Crystal & Symmetry & System & Method & Result \\
\hline
NaAcPb2S4 & I4/mmm & (100) surface, 14.8 Å film & HSEsol & computed smallest valence-to-conduction band gap at the same k-point 1.581 eV \\
Pd$_{2}$Au$_{8}$Ag & - & slab cut parallel to the (110) plane, roughly 8 angstroms thick, using the ordered phase's crystallographic axes, outermost gold atoms replaced by mercury & DFT-PBEsol & average nearest-neighbor distance 2.776 angstrom; vertical distance between the top and bottom atoms 7.555 angstrom; distance from a substituted site to the nearest host atom in the film 2.828 angstrom \\
InBi & P4/nmm, tetragonal & - & DFT-PBEsol & near-Fermi-level density of states (DOS, window half-width ≈ 0.4 eV) 0.367 states/eV per atom \\
PtPd$_{3}$Al$_{3}$Si & R3, rhombohedral & Ni-for-Pt substitution ($\mathrm{Ni_{Pt}}$), site fraction 1/4 & DFT (r2SCAN) & a-axis length 6.907 angstrom; c 8.202 angstrom; average of the 13 shortest interatomic distances from the doping site 2.734 angstrom; ΔV/V (per-atom volumes) -1.045 % \\
1T-NbS$_{2}$ & - & - & HISS & near-Fermi-level density of states (DOS, window half-width ≈ 0.4 eV) 0.434 states/eV per atom \\
4Hb-TaS2 & P63/mmc & - & r2SCAN+rVV10+SOC & near-Fermi-level density of states (DOS, window half-width ≈ 0.4 eV) 0.499 states/eV per atom \\
Nb$_{2}$MnIr$_{3}$ & P2/m, monoclinic & - & DFT (r2SCAN) & magnetic moment per atom 0.3 Bohr magnetons per atom \\
Zr$_{4}$NiCu & P4/mcc, tetragonal & neutral antisite Cu on the Zr sublattice ($\mathrm{Cu_{Zr}}$), 24 atoms per supercell, pure elements as reference & DFT-PBEsol & formation energy E$_{f}$ 0.7 eV \\
BaSrPtGe & R3m & (11-20) surface, 8.8 Å film & HSE12s & work function Φ 2.7 eV \\
Hf$_{3}$Ti$_{4}$TaN$_{8}$ & R$\bar{3}$m, rhombohedral & neutral antisite Ti on the Hf sublattice ($\mathrm{Ti_{Hf}}$), simulation box of 32 atoms & vdW-DF2 & near-Fermi-level density of states (DOS, window half-width ≈ 0.4 eV) 0.427 states/eV per atom \\
RhAsTe & P2$_{1}$/c, monoclinic & - & MACE-MPA-0 (machine-learned potential) & enthalpy of formation -0.5 eV atom⁻¹ \\
TaNbW$_{2}$S$_{8}$ & P$\bar{6}$m2, hexagonal & - & r2SCAN+D3(BJ) & a-axis length 3.245 angstrom; c 24.57 angstrom \\